Calculated properties

Compound	Case	Theory	Remark	Result
a-Si3N4 surface bearing 4.3 NH2 groups and 4.3 NH groups per nm²	reaction C2H3O2* + H* → AcOH at a full inhibitor layer of acetic acid (bound by AcOH + NH2* → C2H3O2* + NH3; 4.3 per nm²), cell footprint 1.16 nm²	r2SCAN+rVV10	one patch of a glass that a learned potential made; the saddle may be that of another motion; the slab has a lower form	Bader charge of the reacting Si atom at the transition state 3.22 e; Bader charge of the reacting N atom at the transition state -2.32 e; Bader charge of the reacting H atom at the transition state 0.67 e; Bader charge of the reacting O atom at the transition state -1.19 e
(101) surface of α-cristobalite SiO2 with a single-silanol density of 4.9 nm⁻²	etch step (*O)3SiF + PF5(g) → (*O)2SiF2 + *OPF4 (PF5 breaking the Si-O back bond), computational cell spanning 1.63 nm² in the surface plane	r2SCAN+rVV10	charges from the smooth valence density	Bader charge of the reacting Si atom at the transition state 3.26 e; Bader charge of the reacting O atom at the transition state -1.57 e; Bader charge of the reacting P atom at the transition state 3.85 e; Bader charge of the reacting F atom at the transition state -0.82 e